Calculated properties

Task: estimate the HSE06 hybrid DFT result for BiLuO$_{6}$Y$_{2}$ (space group R3, no. 146).
Answer: net magnetization 0.00 μB per atom

Task: estimate the r2SCAN+rVV10 result for FeITe (space group Pmn2$_{1}$, no. 31).
Answer: calculated lowest direct bandgap 0.61 eV

Task: estimate the DD-r2SCANH with spin-orbit coupling result for HfN$_{2}$Zn (space group P3m1, no. 156).
Answer: difference between the lowest direct and fundamental band gaps (E$_{dir}$ − E$_{g}$) in DD-r2SCANH 0.37 eV

Q: What does r2SCAN meta-GGA give for Ni$_{2}$Se$_{2}$Tl (space group I4/mmm, no. 139)?
A: The G-modulus is 20 GPa and the Young's modulus E is 53 GPa.

Task: estimate the HSE06 hybrid DFT result for HfLuNO$_{2}$ (space group P2$_{1}$/m, no. 11).
Answer: atomic volume 12.7 Å3/atom

Task: estimate the r2SCAN+U result for F$_{2}$OTi (space group P6mm, no. 183).
Answer: net magnetization 0.00 μB per atom

Q: What does r2SCAN+rVV10 give for Br$_{2}$Cl$_{2}$CuRb$_{2}$ (space group Cmce, no. 64)?
A: The crystal density is 3.75 g/cc, the energy relative to competing phases is -14 meV per atom and the atomization energy per atom is 3.16 eV per atom.

Task: estimate the r2SCAN meta-GGA result for N$_{2}$SnZn (space group Pmc2$_{1}$, no. 26).
Answer: atomic volume 13.5 Å3/atom